Calculated properties

TiCoBe4 [Cmmm], without spin polarization | r2SCAN | energy of formation -0.20 eV per atom
Lu4CO2Se2 [R-3m] | rev-vdW-DF2 | energy of formation -2.31 eV per atom
Mn3Cr2O6 [C2/m] | r2SCAN+U | energy of formation -2.12 eV per atom
LiPdF3 [R3c] | r2SCAN | energy of formation -2.08 eV per atom
Nb2Mn2FeB2 [Pmmn] | r2SCAN | energy of formation -0.45 eV per atom
Cs2LuAgC6 [Imm2] | r2SCAN | energy of formation 0.30 eV per atom
Pt2CuZn [I4/mmm] | r2SCAN+rVV10 | energy of formation -0.42 eV per atom
TaBS [P-3m1] | HSE06+D3 | energy of formation -1.09 eV per atom
Ti2Co4GeAs [P4/mmm] | r2SCAN | energy of formation -0.43 eV per atom
TlF3 [Im-3], no spin | PBE | energy of formation -1.76 eV per atom [lab value: TlF3 (Pnma): formation enthalpy = -136.9 kcal/mol (298 K)]
Rb2TcBr6 [Fm-3m] | r2SCAN | energy of formation -1.32 eV per atom
La2NiPd [Amm2], without spin polarization | r2SCAN | energy of formation -0.54 eV per atom
KBiF4 [I41/amd] | PBE | energy of formation -2.57 eV per atom
ZrP2 [Pa-3] | PBE | energy of formation -0.53 eV per atom
Ca3PtTl [Pmc21] | r2SCAN | energy of formation -0.62 eV per atom
YFeI [P4/nmm] | r2SCAN+rVV10 | energy of formation -0.49 eV per atom
NaGe2N3 [Cm] | r2SCAN | energy of formation -0.30 eV per atom
P8S19 [R3] | r2SCAN+D4 | energy of formation -0.04 eV per atom
Cr3F7 [C2/m] | r2SCAN+U | energy of formation -2.81 eV per atom
GdNiGe [Pnma] | r2SCAN | energy of formation -0.76 eV per atom
MnU2O6 [P42/mnm] | r2SCAN+U | energy of formation -3.30 eV per atom
CoMnS2 [R3m] | r2SCAN+rVV10 | energy of formation -0.67 eV per atom
LaSiP3 [P1] | r2SCAN | energy of formation -0.82 eV per atom
Mg5S4Br2 [P3m1], without spin polarization | r2SCAN+rVV10 | energy of formation -1.61 eV per atom